Calculated properties

the lanthanum oxycarbonate(110) surface [Cmcm] was studied in DFT (r2SCAN), where its ionization potential equals 6.05 eV.
Within DFT (r2SCAN), the ScSbO$_{4}$(11$\bar{1}$) surface [P2/c] is found to have an ionization potential of 7.35 eV.
The (0001) face of Sc$_{6}$IrO$_{12}$ (scandium iridium oxide) [R$\bar{3}$] was studied in DFT (r2SCAN), where its ionization potential equals 6.33 eV.
the Na$_{2}$BiSbSe$_{4}$(121) surface [P2$_{1}$/m] was studied in DFT (r2SCAN), where its ionization potential equals 4.86 eV.
the Al$_{2}$TeO$_{6}$(010) surface [Pbcn] was studied in DFT (r2SCAN), where its ionization potential equals 7.56 eV.
Within r2SCAN+U, the chromium borate(10$\bar{1}$4) surface [R$\bar{3}$c] is found to have an ionization potential of 6.68 eV.
Within r2SCAN+rVV10, the NH$_{4}$ZnF$_{3}$(110) surface [P$\bar{4}$m2] is found to have an ionization potential of 7.87 eV.
The (100) face of TlAuS$_{2}$ (thallium gold sulfide) [I$\bar{4}$2d] was studied in r2SCAN+rVV10, where its ionization potential equals 4.95 eV.